DFT results

crystal; symmetry; case; functional; remark; surface energy [J m-2]
tetragonal Eu1 Ge3 Pd1(100) surface; I4mm, tetragonal; 4.4 Å film; PBEsol; -; 0.93
trigonal Cs1 Sb2 Tl1 Zn2(11-20) surface; P-3m1, trigonal; 11.3 Å film; PBEsol+U; doubtful: it includes the strain energy of another functional's geometry; 0.38